- w-aluminium nitride, nearest-neighbor B_{Al}–Mg_{Al} pair, charge 0, spin 1/2, about Cs symmetry, nucleus: Al with 4 N at 1.89 to 1.90 Å, 4.6 Å from the atom with the most spin, mean of 2 alike: DD-PBE0 on HSE06 geometries quadrupole coupling eQVzz/h of ²⁷Al 1.03 MHz, net spin on the atom (in its Voronoi cell) 0.004 electrons
- bare W(110) slab, C atom (bonded to 3 F and C) of intact adsorbed CF3COOH, coverage 0.88 per nm²: PBEsol ΔSCF on r2SCAN+rVV10 geometries (remark: its lab check passed, but had no case like this) core-level C 1s binding energy (from the Fermi level, calibrated to one measured line) 291.52 eV
- amorphous In-Ga-Zn oxide (In:Ga:Zn = 2:1:1), 13 non-hydroxyl O atoms (those within 4 Å of the defect) at interstitial H (charge +1; as a hydroxyl; nearest metals Zn at 2.5 Å, In at 2.6 Å, Zn at 2.7 Å, Ga at 2.9 Å and Zn at 2.9 Å): r²SCAN (remark: not checked against measurements; a learned potential made the glass; includes a lasting rearrangement of the glass; without the cell's charged background, about 0.2 eV higher per unit of positive charge) mean initial-state O 1s binding-energy shift (relative to the same atoms without the defect) 0.09 eV
- bare Mo(110), band of the symmetric stretch of H bonded to Mo and Si (mixed with the antisymmetric stretch of H bonded to Mo and Si; one mode per cell) at the reacting site after the step SiH2Cl* → SiH2* + Cl* (earlier: SiH2Cl2 dissociates at its bond to Cl), 1.1 nm² cell: rev-vdW-DF2 (remark: such values missed their lab check in r2SCAN+rVV10; the product may have lower forms) harmonic wavenumber 1525 cm-1